Simulation summary

According to r²SCAN with HSE06 band edges, B on Al's site in CaAlO(BO3) (Ccc2) has a zero phonon line (electron capture at charge +1) of 5.19 eV, a relaxation energy (electron capture at charge +1) of 1.40 eV, a mean phonon energy (electron capture at charge +1) of 95 meV, a lower bound on the Huang Rhys factor (electron capture at charge +1) of 14.7, a classical barrier to nonradiative capture (electron capture at charge +1) of 2.55 eV and an emission peak if radiative (electron capture at charge +1) of 3.78 eV.
According to r²SCAN with HSE06 band edges, the V_{Li} defect in Li8Nb2O9 (P-1) (Wyckoff 2i, x = 0.45, y = 0.12, z = 0.26, growth conditions giving the defect its lowest formation energy) has a formation energy with Fermi level in mid gap of 0.86 eV.
At the r²SCAN+rVV10 with HSE06 band edges level, the H_{i} defect in MgZn2Te3 (Cc) (defect formation energy minimized over growth conditions) shows a formation energy with Fermi level in mid gap of 1.81 eV.
According to r2SCAN, D019 Ti3In(10-10) (terminated by TiIn over 2 Ti) has an outer atoms move out from slab middle (Ti) of -0.05 Å and an outer atoms move out from slab middle (In) of 0.06 Å.
According to r²SCAN with HSE06 band edges, the Al_{Si} defect in SiC (P3m1) (Wyckoff site 1b, x = 1/3, y = 2/3, z = 0.2) (remark: further charges may be stable) has a transition level above valence band (0/-1) of 0.32 eV and a transition level below conduction band (0/-1) of 2.31 eV. In the lab, SiC (6H, P63mc) shows a defect level above the valence band of 0.23 eV (for Al, acceptor). In the lab, SiC (phase not stated) shows a defect level above the valence band of 0.27 eV (for Al, acceptor, thermal activation energy at low concentration).
According to r2SCAN, V_{P}–Sn_{In} in zinc-blende InP has a transition level above valence band (+2/0) of 0.50 eV.
At the HSE06 level, the (110) surface plane of SrAlO(BO3) (Pccn) (terminated by O over O and Al, from the bulk band edges) shows an ionization energy of 8.26 eV.
At the r²SCAN with HSE06 band edges level, the H_{i} defect in Ag2W2O7 (P-1) (chemical potential limit: equilibrium with host decomposition phases) shows a formation energy with Fermi level at valence band top (charge +1) of -0.65 eV and a formation energy with Fermi level at valence band top (charge -1) of 3.71 eV.
According to r2SCAN, Ti_{Si}–C_{N} in β-Si3N4 (P63/m) has a binding energy (positive if they attract) (C_N(+1) + Ti_Si(0) → C_N–Ti_Si(+1)) of -0.27 eV, a binding energy (positive if they attract) (C_N(0) + Ti_Si(0) → C_N–Ti_Si(0)) of -0.40 eV, a binding energy (positive if they attract) (C_N(-1) + Ti_Si(0) → C_N–Ti_Si(-1)) of 0.05 eV and a binding energy (positive if they attract) (C_N(-1) + Ti_Si(-1) → C_N–Ti_Si(-2)) of -1.06 eV.
According to HSE06, La on Hg's site in Mg2HgTe3 (Cc) has a transition level above valence band (+1/-1) of 1.79 eV and a transition level below conduction band (+1/-1) of 0.28 eV.
According to r²SCAN+rVV10, CeTeCl(101) (Pnma) (terminated by Cl over Ce) has a surface energy of 0.67 J/m2.
According to r2SCAN, the (110) surface of Co2MnSn (Fm-3m) (ending in Co2MnSn over Co2MnSn) has a work function of 4.48 eV.
At the r2SCAN level, the random-alloy phase of In0.938Mn0.062N (P63mc) shows a volume of 15.3 Å³/atom.
At the r2SCAN level, TaV4W(111) (F-43m) (terminated by W over V and, on the other side, terminated by 3 V over Ta) shows a mean surface energy of 3.36 J/m² and a mean tensile surface stress averaged over directions of 2.8 N/m.
According to r²SCAN+rVV10, the random-alloy phase of AgAlTe0.75S1.25 (I-42d) has a mean nearest neighbour distances (Ag–Te) of 2.77 Å, a mean nearest neighbour distances (Ag–S) of 2.59 Å, a mean nearest neighbour distances (Al–Te) of 2.59 Å and a mean nearest neighbour distances (Al–S) of 2.28 Å.
According to r²SCAN+rVV10, C9H7BrCuN3O2(103) (P-1) (terminated by 2 H (out of C3H2) over O (out of O2NH), C2NHBr (out of C3N2HBr), a half-occupied layer of C, CN (out of C3N2HBr), ONH (out of O2NH), 3 C (out of C3H2) and CuH, from the bulk band edges) has an ionization energy of 4.90 eV.
At the r2SCAN level, TiIr(110) (Pm-3m) (terminated by TiIr over TiIr) shows a surface energy of 1.52 J/m2.
At the r²SCAN with HSE06 band edges level, Al vacancy in Ti2Pd2AlSb (I-42d) (in the growth that favours it most) shows a formation energy with Fermi level in mid gap of 2.68 eV.
At the HSE06 level, V_{Y}–Si_{Y} in cubic Y2O3 (Ia-3) (remark: Si_Y–v_Y(+2) can rearrange into a lower defect; the host may rearrange around Si_Y–v_Y(+2); a lower state of Si_Y–v_Y(+2) may be missing; the host may rearrange around v_Y(+1)) shows a binding energy (positive if they attract) (Si_Y(+1) + v_Y(+1) → Si_Y–v_Y(+2)) of 1.23 eV.
According to r2SCAN, CaFeO3(001) (Pnma) (terminated by 2 O over O) has a work function of 5.71 eV.
According to HSE06, the (100) surface of MoO(HSO4)(SO4) (P21/c) (ending in O over O and S, from the bulk band edges) has an ionization energy of 8.87 eV.
At the r2SCAN level, EuSn(110) (Cmcm) (terminated by Eu over Sn) shows a work function of 2.14 eV.
At the r²SCAN+rVV10 with HSE06 band edges level, Hg on Se's site in MgHgSe2 (P3m1) (site 1b at 1/3 2/3 0.11, in the growth that favours it most) (remark: further charges may be stable) shows a formation energy with Fermi level at valence band top (charge +2) of 0.98 eV, a formation energy with Fermi level at valence band top (charge +1) of 2.06 eV and a formation energy with Fermi level at valence band top (charge 0) of 2.60 eV.
According to r²SCAN+rVV10, the random-alloy phase of AgInTeSe (I-42d) has a mean nearest neighbour distances (Ag–Te) of 2.77 Å, a mean nearest neighbour distances (Ag–Se) of 2.65 Å, a mean nearest neighbour distances (In–Te) of 2.79 Å and a mean nearest neighbour distances (In–Se) of 2.62 Å.